Calculated properties

VS2 (vanadium sulfide) (No. 186)
functional: r2SCAN+rVV10
convex hull distance ΔE_hull: 13 meV atom⁻¹
atomisation energy per atom: 4.75 eV/atom
mass per unit volume: 3.62 g/cm3

ordered Mg0.25Zn0.75O (No. 8)
functional: r2SCAN meta-GGA
convex hull distance ΔE_hull: 25 meV atom⁻¹
atomisation energy per atom: 4.13 eV/atom
mass per unit volume: 5.00 g/cm3

SnPbIBr3 (No. 63)
functional: r2SCAN+rVV10
convex hull distance ΔE_hull: 76 meV atom⁻¹
atomisation energy per atom: 2.87 eV/atom
mass per unit volume: 5.05 g/cm3
formation energy per atom including spin-orbit coupling: -0.743 eV/atom

cubic GeTe
functional: r2SCAN+rVV10
convex hull distance ΔE_hull: 49 meV atom⁻¹
atomisation energy per atom: 3.30 eV/atom
mass per unit volume: 6.33 g/cm3
formation energy per atom including spin-orbit coupling: -0.011 eV/atom
observed: density 6.16 g/cm³ (cubic, 298 K); GeTe (R3m): cohesive energy 589 kJ/mol (heats of formation), formation enthalpy -33.5 kJ/mol, or -0.174 eV/atom